orthorhombic MoNbTa (Fmm2) was studied in DFT-r2SCAN, where its surface energy of the most stable facet and termination equals 2.40 J m-2 and its work function of the most stable termination of the lowest-energy surface equals 4.76 eV.
orthorhombic Pb4Ag (Ccce) was studied in DFT-r2SCAN, where its surface energy of the most stable facet and termination equals 0.25 J m-2 and its work function of the most stable termination of the lowest-energy surface equals 3.75 eV.
alpha-PdBi2 (C2/m) was studied in r2SCAN+rVV10, where its surface energy of the most stable facet and termination equals 0.49 J m-2 and its work function of the most stable termination of the lowest-energy surface equals 4.18 eV.
Within DFT-r2SCAN, rhombohedral Sc4SeS2 (R-3m) is found to have a surface energy of the most stable facet and termination of 0.72 J m-2 and a work function of the most stable termination of the lowest-energy surface of 3.11 eV.
Within r2SCAN+rVV10, orthorhombic CeSb2 (Cmce) is found to have a surface energy of the most stable facet and termination of 0.59 J m-2 and a work function of the most stable termination of the lowest-energy surface of 4.56 eV.
PdSbSe (P213) was studied in r2SCAN+rVV10, where its surface energy of the most stable facet and termination equals 0.68 J m-2 and its work function of the most stable termination of the lowest-energy surface equals 4.93 eV.
orthorhombic GaNi6Fe3 (Cmmm) was studied in DFT-r2SCAN, where its surface energy of the most stable facet and termination equals 1.50 J m-2 and its work function of the most stable termination of the lowest-energy surface equals 4.74 eV.
Within DFT-r2SCAN, La2Ni4Ge3As (P4mm) is found to have a surface energy of the most stable facet and termination of 1.37 J m-2.